Computed values

Compound, Symmetry, Functional, Result
Au4 N3 Ti4, "R-3m, no. 166", r²SCAN, density 11.75 g/cm³; cohesive energy 5.43 eV/atom; states at Fermi level 0.433 per eV per atom
B1 Bi2 Ti2, "P63/mmc, no. 194", PBE, density 7.76 g/cm³; energy above competing phases 106 meV/atom; cohesive energy 4.71 eV/atom; states at Fermi level 0.32 per eV per atom